Computed values

N_O defect in a-In-Ga-Zn-O with a cation ratio of In:Ga:Zn = 1:2:1, at an O site originally bonded to Ga at 1.84 Å, Zn at 1.88 Å, Ga at 1.88 Å by DFT-HSE06 (remark: a learned potential made the glass; not checked against measurements, and a related check on crystals missed; a single hole may be bound too weakly; one site in one model; may include the glass's own relaxation) -> (0/+) donor level below the conduction band 0.21 eV, (-/0) acceptor level below the conduction band 0.83 eV, (0/+) donor level above the valence band 2.66 eV, (-/0) acceptor level above the valence band 2.04 eV
single Mo atom on freestanding pristine monolayer 1T-PtSe2 by r2SCAN+rVV10 (remark: this method missed its lab check; may not be converged) -> binding energy at the global-minimum site with respect to the free atom, positive if bound 3.77 eV, saddle-point energy for permeation relative to the free atom -1.56 eV, most favourable site energy per Mo atom relative to bulk Mo 2.22 eV, energy at the through-sheet saddle point with respect to bulk molybdenum 4.44 eV
gaseous GaMe3(SMe2), name: (dimethyl sulfide)trimethylgallium by ωB97M-V//ωB97X-D3(BJ) -> C 2p character of the vertically ionized orbital 74 %, Ga 4p character of the vertically ionized orbital 10 %, H 1s character of the vertically ionized orbital 6 %, C 2s character of the vertically ionized orbital 5 %, √⟨r²⟩ of the orbital emptied upon vertical ionization 2.0 angstrom
single gas-phase pair of neutral Cr and In atoms, zero of energy at infinitely separated atoms, lowest electronic state obtained by scalar-relativistic MP2 (remark: not checked against measurements) -> interaction energy ΔE_int at 0.3 Å 7641.6 eV, interaction energy ΔE_int at 0.35 Å 5143.6 eV, interaction energy ΔE_int at 0.4 Å 3594.4 eV, interaction energy ΔE_int at 0.45 Å 2596.4 eV, interaction energy ΔE_int at 0.5 Å 1924.2 eV, interaction energy ΔE_int at 0.6 Å 1047.2 eV